Computed values

r2SCAN predicts that hexagonal CdLi2Si (space group No. 194) has a magnetic moment per atom of 0.00 μ_B/atom.
r2SCAN gives monoclinic Bi7SnCd4 (space group No. 3) an E_f of 0.09 eV/atom.